First-principles data

PBEsol on HSE06 geometries predicts that a complex of substitutional nitrogen on the oxygen site and an oxygen vacancy defect (N_O–Vac_O) in sapphire (aluminum oxide) (charge +2, spin 1/2, about C1 symmetry, nucleus: Al with 5 O at 1.86 to 1.97 Å and 1 N at 2.00 Å, 2.0 Å from the atom with the most spin) has a ²⁷Al C_Q of -1.49 MHz and a ∫(ρ↑ − ρ↓) dV over the atom's Voronoi cell of 0.007 electrons.